Calculated properties

According to DFT-PBEsol, cubic Cs₂AgRhF₆ in Fm3̄m (on the lattice of Cs2KRhF6) (remark: doubtful) has a static dielectric constant ε_0 of 10.7.

At the DFT-r2SCAN level, tetragonal lead tungstate (started as I41/a) shows a static dielectric constant ε_0 of 23.9. Experimentally, it has a static permittivity of 21.4 (ceramic, microwave frequency).

At the DFT-PBEsol level, rhombohedral Ag₂SnCl₆ in R3̄ shows a static dielectric constant ε_0 of 6.1.

At the DFT-PBEsol level, rhombohedral Ti₂Ge₅C₇ in R3m shows a static dielectric constant ε_0 of 16.4.

At the DFT-r2SCAN level, BeZnSi2Sb2P2 in C2 (remark: doubtful) shows a static dielectric constant ε_0 of 12.6.

According to DFT-r2SCAN, rhombohedral RbK₂ScCl₆ in R3̄ (+0.5% uniaxial strain along [11-20]) has a static dielectric constant ε_0 of 5.6.

According to DFT-r2SCAN, RbLiGa2S4 in I-4 has a static dielectric constant ε_0 of 12.1.

According to DFT-PBEsol, tetragonal Cu₂CdI₄ in P4̄2m (remark: doubtful) has a static dielectric constant ε_0 of 7.7.

At the DFT-PBEsol level, rhombohedral Ca₃Zn₃BiP₂H₃ in R3 shows a static dielectric constant ε_0 of 20.5.

According to r2SCAN+D3(BJ), Ba2CdH6 in Fm-3m has a static dielectric constant ε_0 of 19.1.

At the DFT-r2SCAN level, rhombohedral Cd₄ZnS₄Se in R3m (+3.6% biaxial strain in the (0001) plane) shows a static dielectric constant ε_0 of 10.1.

According to r2SCAN+D3(BJ), orthorhombic Mg₃CdO₄ in Pmmm (+1.5% uniaxial strain along [100]) has a static dielectric constant ε_0 of 16.3.

According to r2SCAN+D3(BJ)-ATM, hexagonal BaHgO₂ in P6₃/mmc has a static dielectric constant ε_0 of 7.8.

According to DFT-PBEsol, monoclinic InPS₂Se₂ in C2 has a static dielectric constant ε_0 of 10.7.

According to DFT-r2SCAN, tetragonal Cs₂MgSiTe₄ in I4̄2m has a static dielectric constant ε_0 of 7.6.

According to DFT-PBEsol, trigonal SrCa₂O₃ in P3̄m1 has a static dielectric constant ε_0 of 16.9.

At the DFT-PBEsol level, monoclinic Cd₃ZnS₃Te in Pm (remark: doubtful) shows a static dielectric constant ε_0 of 10.2.

According to DFT-r2SCAN, rhombohedral CaLu₂SnO₆ in R3 has a static dielectric constant ε_0 of 12.2.

According to r2SCAN+D3(BJ)-ATM, cubic Fr₂AgBiBr₆ in Fm3̄m has a static dielectric constant ε_0 of 11.0.

At the DFT-PBEsol level, In3GaS4Te2 in Cm shows a static dielectric constant ε_0 of 9.4.

At the DFT-PBEsol level, orthorhombic In₂TeS in Pmn2₁ (remark: doubtful) shows a static dielectric constant ε_0 of 24.9.

According to DFT-r2SCAN, rhombohedral KBiTeSe in R3m has a static dielectric constant ε_0 of 36.8.

At the DFT-PBEsol level, triclinic LaTeO₃F in P1̄ (+1% uniaxial strain along [100], other dimensions held) shows a static dielectric constant ε_0 of 9.4.

According to DFT-PBEsol, CsNaOsO4 in I-4 (-1.5% biaxial strain in the (100) plane, other dimensions held) has a static dielectric constant ε_0 of 4.8.